First-principles data

According to DFT (r2SCAN), In solute at the Σ5(210)[001] STGB in fcc Cu (optimal segregation site, A = 0.86 nm² per solute atom) has a solute-to-nearest-Cu distance for the In solute of 2.70 angstrom, a Bader charge of the indium solute of 0.45 e and a V_Vor(In solute) of 14.6 Å3.